Compound  Space group  Functional  Result
Zr2SO3I4  P1  HSE06+D3  average O nearest-neighbor distance 1.537 Å
Sn3SiSeO7  C2  r2SCAN meta-GGA  average O nearest-neighbor distance 1.868 Å; average Se nearest-neighbor distance 2.413 Å
Ba4Mo2SO7  C2/m, monoclinic  r2SCAN meta-GGA  average O nearest-neighbor distance 2.066 Å; average S nearest-neighbor distance 2.275 Å